Simulation summary

Task: estimate the PET-OMat-S (machine-learned potential) result for YGaAl₂N₄ [P3m1].
Answer: lowest optical phonon at the zone centre (negative if imaginary) 83.83 cm⁻¹

Q: What does PET-MAD-S 1.6 (machine-learned potential) give for B₃AlP₃As [P3m1]?
A: The lowest optical phonon at the zone centre (negative if imaginary) is 97.15 cm⁻¹.